Simulation summary

ZnSc$_2$InN (zinc scandium indium nitride) in P4/mmm, using the MgSc$_2$InN cell parameters by DFT (PBEsol) => mean nearest-neighbour distance 2.368 angstrom, average Zn-site bond length (2 nearest neighbors) 2.168 angstrom
intermetallic Ti$_2$Mo in C2/m by rSCAN => average DOS within approximately ±0.2 eV of the Fermi level 1.354 states/eV per atom, mean magnitude of the group velocity on the Fermi surface 2.781 10⁵ m/s
B3N2P in Imm2, -1.5% biaxial strain in the (100) plane by GFN1-xTB (tight binding) => energy relative to the unstrained structure 8.013 meV per atom, direction-averaged in-plane stress σ$_{ip}$ (positive for tension) -11.25 GPa
intermetallic V$_4$CrFe in P4/mmm, under biaxial strain of +2% in the (001) plane by BEEF-vdW => average DOS within approximately ±0.2 eV of the Fermi level 0.768 states/eV per atom, energy relative to the unstrained structure 11.58 meV per atom, direction-averaged in-plane stress σ$_{ip}$ (positive for tension) 7.564 GPa
YTaAs (yttrium tantalum arsenide) in I4/mmm, +2.25% biaxial strain in (001), no Poisson relaxation by DFT (r2SCAN) => average DOS within approximately ±0.2 eV of the Fermi level 0.598 states/eV per atom, energy relative to the unstrained structure 19.36 meV per atom, direction-averaged in-plane stress σ$_{ip}$ (positive for tension) 6.335 GPa
MgZrBi in P4/nmm by DFT (r2SCAN) => average DOS within approximately ±0.4 eV of the Fermi level 0.412 states/eV per atom
BaSrSn$_2$Se$_4$ (barium strontium tin selenide) in P2/m by hybrid DFT (HSE06) => calculated band gap 1.61 eV
TiPtSi (titanium platinum silicide) in F$\bar{4}$3m, under an applied pressure of 6 GPa by MACE-MPA-0 (machine-learned potential) => cell volume per atom 16.6 A^3/atom
Ti$_6$AlGaC$_2$ (titanium aluminum gallium carbide) in Fm$\bar{3}$m by hybrid DFT (HSE06) => average DOS within approximately ±0.4 eV of the Fermi level 0.442 states/eV per atom
intermetallic Ti$_2$MoSn in Cmcm by hybrid DFT (HSE06) => average DOS within approximately ±0.2 eV of the Fermi level 0.245 states/eV per atom
HfSn2S5Se in Cm, -1.5% uniaxial strain along [001] by PET-MAD-S 1.6+D3(BJ) (machine-learned potential) => min. optical phonon freq. at Γ (imag. as negative) 41.62 cm-1
AgAuSnO$_2$ (silver gold tin oxide) in C2/c by BEEF-vdW => directionally averaged hole effective mass (harmonic mean) 0.595 m_0
Ta3Zr5 in P4/mmm by hybrid DFT (HSE06) (remark: doubtful: it relaxed to a cell whose proportions differ from the given one's by over 8%) => cell volume per atom 21.4 A^3/atom
Zn$_5$SSe$_3$Te in R3m by DFT (PBEsol) => enthalpy of formation -0.62 eV/atom
Y$_2$SbTe in C2/m by GAM => cell volume per atom 30.5 A^3/atom
Cs$_2$PdC$_2$ (cesium palladium carbide) in P$\bar{3}$m1 by evGW@r²SCAN => calculated band gap 2.90 eV